[r²SCAN+rVV10 shifted to the HSE06 gap] C6H5O7PSSn2 (P-1): refractive index at 589 nm (at 21° from a) = 1.77, refractive index at 589 nm (at 13° from b) = 1.92, refractive index at 589 nm (at 28° from c) = 2.00
[r²SCAN shifted to the HSE06 gap] Ba2HfO4 (Pbam): refractive index at 589 nm (along a) = 2.00, refractive index at 589 nm (along b) = 1.99, refractive index at 589 nm (along c) = 2.04
[r²SCAN shifted to the HSE06 gap] Na2Zn2Si2O7 (Ama2, no. 40): refractive index at 589 nm (along a) = 1.61, refractive index at 589 nm (along b) = 1.64, refractive index at 589 nm (along c) = 1.64
[r²SCAN+U shifted to the HSE06 gap] potassium thallium uranium bromide (KTl2UBr6) (R3, no. 146): refractive index at 589 nm (across c) = 1.92, refractive index at 589 nm (along c) = 1.89
[r²SCAN shifted to the HSE06 gap] Cm6WO12 (R-3, no. 148): refractive index at 589 nm (across c) = 2.25, refractive index at 589 nm (along c) = 2.22
[r²SCAN+U shifted to the HSE06 gap] manganese tungsten oxide (Mn3WO6) (R3, no. 146): refractive index at 589 nm (across c) = 2.39, refractive index at 589 nm (along c) = 2.35
[r²SCAN shifted to the HSE06 gap] Ca3(SeO4)(TeO3)2 (P2_1, no. 4): refractive index at 589 nm (perpendicular to the bc plane) = 1.78, refractive index at 589 nm (along c) = 1.86, refractive index at 589 nm (along b) = 1.87
[r²SCAN+rVV10 shifted to the HSE06 gap] C18H20B2F6MnN12Sb (P-1): refractive index at 589 nm (at 39° from b) = 1.63, refractive index at 589 nm (at 29° from a) = 1.64, refractive index at 589 nm (at 30° from c) = 1.76
[r²SCAN+U shifted to the HSE06 gap] calcium yttrium tungsten oxide (Ca2YWO6) (C2/m, no. 12): refractive index at 589 nm (at 16° from a) = 2.16, refractive index at 589 nm (at 10° from b) = 2.19, refractive index at 589 nm (at 48° from c) = 2.22
[r²SCAN shifted to the HSE06 gap] strontium yttrium fluoride (Sr13Y6F43) (R3, no. 146): refractive index at 589 nm (across c) = 1.88, refractive index at 589 nm (along c) = 1.65
[r²SCAN shifted to the HSE06 gap] lanthanum silver chloride (LaAg5Cl8) (I-4, no. 82): refractive index at 589 nm (across c) = 2.03, refractive index at 589 nm (along c) = 2.05
[r²SCAN shifted to the HSE06 gap] NASICON-type MgTi4(PO4)6: refractive index at 589 nm (across c) = 1.87, refractive index at 589 nm (along c) = 1.85
[r²SCAN+U shifted to the HSE06 gap] bismuth zinc iron oxide (Bi2ZnFeO6) (R3, no. 146): refractive index at 589 nm (across c) = 2.74, refractive index at 589 nm (along c) = 2.33
[r²SCAN+rVV10 shifted to the HSE06 gap] VWSe2S2 (P-6m2, no. 187): refractive index at 589 nm (across c) = 4.36, refractive index at 589 nm (along c) = 3.42
[r²SCAN+U shifted to the HSE06 gap] cesium lithium titanium fluoride (Cs2LiTi3F12) (R-3m, no. 166): refractive index at 589 nm (across c) = 1.50, refractive index at 589 nm (along c) = 1.55
[r²SCAN+U+rVV10 shifted to the HSE06 gap] TlVAsI6 (P312, no. 149): refractive index at 589 nm (across c) = 2.87, refractive index at 589 nm (along c) = 2.80
[r²SCAN shifted to the HSE06 gap] calcium zinc nitride (CaZn2N2) (P-3m1, no. 164): refractive index at 589 nm (across c) = 2.72, refractive index at 589 nm (along c) = 2.88
[r²SCAN+rVV10 shifted to the HSE06 gap] OsOCl2 (Immm, no. 71): refractive index at 589 nm (along a) = 2.43, refractive index at 589 nm (along b) = 6.55, refractive index at 589 nm (along c) = 2.20
[r²SCAN+rVV10 shifted to the HSE06 gap] (NH4)2OsBr6 (I4/mmm): refractive index at 589 nm (across c) = 2.28, refractive index at 589 nm (along c) = 2.56
[r²SCAN+U shifted to the HSE06 gap] Li2Fe2O(PO4)2F (P1, no. 1): refractive index at 589 nm (at 38° from a) = 2.16, refractive index at 589 nm (at 49° from b) = 2.56, refractive index at 589 nm (at 14° from c) = 2.66
[r²SCAN shifted to the HSE06 gap] CuBS2 (P2_1, no. 4): refractive index at 589 nm (along b) = 3.13, refractive index at 589 nm (at 12° from a) = 3.25, refractive index at 589 nm (at 14° from c) = 3.73
[r²SCAN+rVV10 shifted to the HSE06 gap] C12H12CdN10O2 (P21/c): refractive index at 589 nm (along b) = 1.77, refractive index at 589 nm (nearly perpendicular to the ab plane) = 1.85, refractive index at 589 nm (at 8° from a) = 2.02
[r²SCAN+rVV10 shifted to the HSE06 gap] thallium plutonium sulfide (Tl3PuS3) (P2_1/m, no. 11): refractive index at 589 nm (at 22° from a) = 2.83, refractive index at 589 nm (along b) = 2.93, refractive index at 589 nm (at 29° from c) = 2.94
[r²SCAN+U+rVV10 shifted to the HSE06 gap] potassium iron tin chloride (K2FeSnCl6) (P-1, no. 2): refractive index at 589 nm (at 39° from a) = 1.93, refractive index at 589 nm (at 25° from b) = 1.95, refractive index at 589 nm (at 55° from c) = 1.96